Computed values

Formula	Space group	Theory	Result
BiH4Cl	No. 11	r2SCAN+rVV10	valence-band density-of-states effective mass 1.5 m_e; valence-band effective DOS at 300 K 4.5e+19 cm^-3; energy separation ΔE to the next valence band 0.10 eV
DyBiBr6	No. 5	r2SCAN+rVV10	valence-band density-of-states effective mass 4.7 m_e; valence-band effective DOS at 300 K 2.6e+20 cm^-3; energy separation ΔE to the next valence band 0.19 eV
AuAlTe2	No. 9	r2SCAN+rVV10	valence-band density-of-states effective mass 0.48 m_e; valence-band effective DOS at 300 K 8.4e+18 cm^-3; energy separation ΔE to the next valence band 0.80 eV
AgSbCl6	No. 12	r2SCAN+rVV10	valence-band density-of-states effective mass 3.0 m_e; valence-band effective DOS at 300 K 1.3e+20 cm^-3; energy separation ΔE to the next valence band 0.85 eV
AgC4O2Br2	No. 14	r2SCAN+rVV10	valence-band density-of-states effective mass 4.1 m_e; valence-band effective DOS at 300 K 2.1e+20 cm^-3; energy separation ΔE to the next valence band 0.00 eV
MnP2S6	C2	r2SCAN+rVV10	valence-band density-of-states effective mass 3.9 m_e; valence-band effective DOS at 300 K 1.9e+20 cm^-3; ΔE to next VB (same spin) 0.01 eV
Ga2Se5	No. 12	r2SCAN+rVV10	valence-band density-of-states effective mass 1.1 m_e; valence-band effective DOS at 300 K 2.8e+19 cm^-3; energy separation ΔE to the next valence band 0.35 eV
BeGeBr4	No. 63	r2SCAN+rVV10	valence-band density-of-states effective mass 6.5 m_e; valence-band effective DOS at 300 K 4.2e+20 cm^-3; energy separation ΔE to the next valence band 0.00 eV
Ag2MgP2S6	No. 15	DFT-r2SCAN	valence-band density-of-states effective mass 2.8 m_e; valence-band effective DOS at 300 K 1.2e+20 cm^-3; energy separation ΔE to the next valence band 0.00 eV
BiSI (bismuth thioiodide)	No. 11	r2SCAN+rVV10	valence-band density-of-states effective mass 2.6 m_e; valence-band effective DOS at 300 K 1.1e+20 cm^-3; energy separation ΔE to the next valence band 0.12 eV
Mn2F7	No. 15	r2SCAN+U+rVV10	valence-band density-of-states effective mass 6.3 m_e; valence-band effective DOS at 300 K 3.9e+20 cm^-3; ΔE to next VB (same spin) 0.29 eV
CaSbS2Br	No. 12	r2SCAN+rVV10	valence-band density-of-states effective mass 2.6 m_e; valence-band effective DOS at 300 K 1e+20 cm^-3; energy separation ΔE to the next valence band 0.25 eV